Computed values

diamond cubic Si, point defect Rh_i, ground-state structure at each charge state q | HSE06 | relaxation volume (charge 0): 4.1 Å³ | slope of the formation energy with tensile biaxial strain in the (001) plane (charge 0, minimum over orientations): -50 meV/% | slope of the formation energy with tensile biaxial strain in the (001) plane (charge 0, maximum over orientations): 7 meV/% | slope of the formation energy with tensile strain under uniaxial stress along [110] (charge 0, minimum over orientations): -23 meV/% | slope of the formation energy with tensile strain under uniaxial stress along [110] (charge 0, maximum over orientations): 13 meV/%
4H-SiC (P63mc), interstitial O, in its lowest form at each charge | HSE06 (remark: not checked against measurements) | relaxation volume (charge -2, Fermi level at the valence band top): 10.1 Å³ | relaxation volume (charge -2, Fermi level at the conduction band bottom): 9.4 Å³ | slope of the formation energy with tensile biaxial strain in the (001) plane (charge -2, Fermi level at the valence band top): -177 meV/% | slope of the formation energy with tensile strain under uniaxial stress along [100] (charge -2, Fermi level at the valence band top): -70 meV/%
monoclinic HfO2 (P21/c), Ti on Hf's site next to interstitial O, in its lowest form at each charge | r2SCAN (remark: not checked against measurements) | relaxation volume (charge +1, Fermi level at the valence band top): 2.5 Å³ | relaxation volume (charge +1, Fermi level at the conduction band bottom): 3.4 Å³
wurtzite AlN, Ge_Al–V_Al complex, in the energetically most favorable arrangement on its migration route | HSE06 (remark: a rival form or path lies close; not checked against measurements) | relaxation volume (charge -2, Fermi level at the valence band top): 5.9 Å³ | relaxation volume (charge -2, Fermi level at the conduction band bottom): -8.1 Å³